Calculated properties

[HISS] CuAl₄ [R3̄m], (112̄0) surface plane, 11.2 Å film: work function = 4.25 eV
[vdW-DF3-opt2] Ti2V3Si4 [P21/c], (010) surface, 12.8 Å film: work function = 4.12 eV
[GGA-PBEsol] LaRu₂B₂ [Fddd], (010) surface plane, 4.5 Å film: work function = 3.63 eV
[GGA-PBEsol] Pd₂Au₂Bi [P4/mbm], (100) surface plane, 14.5 Å film: work function = 4.88 eV
[r2SCAN+D3(BJ)] Nb₄ZnSnC₂ [P6̄m2], (112̄0) surface plane, 4.8 Å film: work function = 3.93 eV
[GGA-PBEsol] Zr4PtCu, (100) film, about 10 Å thick, with Nb for the outermost Zr: work function = 4.07 eV
[optB86b-vdW] Ti₂Al₃ [I4/mmm], (100) surface plane, 8.3 Å film: work function = 3.81 eV
[HSE12s+SOC] SrScP, (100)-oriented film, about 10 Å thick (on the ordered crystal's own axes): work function = 3.10 eV
[r2SCAN+SOC] Zr2PbC [P63/mmc], (11-20) surface, 6.7 Å film: work function = 3.32 eV
[WC] Pd5Ni [P4/mmm], (101) surface, 7.9 Å film: work function = 4.79 eV
[r²SCAN] RhPt5Pd4 [P4/mmm], (110) surface, 5.8 Å film: work function = 5.37 eV
[optB88-vdW] MgIn₃Sn₂ [Cmmm], (010) surface plane, 21.4 Å film: work function = 4.20 eV
[r²SCAN] FeAuSb₄ [P2₁/c], (010) surface plane, 12.8 Å film (remark: doubtful): work function = 4.27 eV
[r2SCAN+rVV10] PdNiSb [F4̄3m], (110) surface plane, 6.2 Å film: work function = 4.77 eV
[HSE] Sc₄AsS₃ [I4/mmm], (100) surface plane, 5.2 Å film: work function = 3.10 eV
[GGA-PBEsol] MgSc3Ru2 [P4/mmm], (110) surface, 4.5 Å film: work function = 3.83 eV
[r²SCAN] AuCu₂SiS₄ [I4̄2m], (100) surface plane, 8.0 Å film: work function = 6.24 eV
[GGA-PBEsol] Sr₂CaAg₆ [P6/mmm], (101̄0) surface plane, 14.1 Å film: work function = 3.33 eV
[GGA-PBEsol] LaCo₂Ga₅ [Immm], (010) surface plane, 6.8 Å film: work function = 4.07 eV
[optB86b-vdW] Sc₃BiTe₂ [Immm], (001) surface plane, 18.6 Å film: work function = 3.40 eV
[r2SCAN+D3(BJ)-ATM] VMoN2 [P-6m2], (11-20) surface, 8.4 Å film: work function = 4.39 eV
[rVV10] V₂Se [P4/nmm], isolated sheet, 3 layers: work function = 4.17 eV
[GGA-PBEsol] Co2BiO6 [P-31m], (11-20) surface, 7.3 Å film (remark: doubtful): work function = 6.32 eV
[GGA-PBEsol] LaAg₃Zn₂ [P6₃/mmc], (101̄0) surface plane, 7.9 Å film (remark: doubtful: the cells may differ in a second way, such as a distortion that only some of them made, so their differences needn't come from the stated change): work function = 4.25 eV
[HSE] Pt₂PdSi₄ [R3̄m], (112̄0) surface plane, 9.6 Å film: work function = 4.81 eV
[WC] YWC2 [Pnma], (110) surface, 5.8 Å film: work function = 3.74 eV
[r²SCAN] CoNiSi [Pnma], (110) surface plane, 8.8 Å film: work function = 4.67 eV
[r²SCAN] Ni₂SeTe₂ [P1̄], (100) surface plane, 10.9 Å film: work function = 4.96 eV
[GGA-PBEsol] Co₃CuAl₂ [P4mm], (110) surface plane, 5.9 Å film: work function = 4.77 eV
[HISS] BaPdIn [C2/m], (001) surface, 5.7 Å film: work function = 2.13 eV
[HISS] Sc2Ni2Zn, (010) film, about 8 Å thick (on the ordered crystal's own axes), with Pt for the outermost Ni (remark: doubtful): work function = 4.15 eV
[vdW-DF2] Ti₂CrZn [P4/mmm], (110) surface plane, 10.8 Å film: work function = 3.91 eV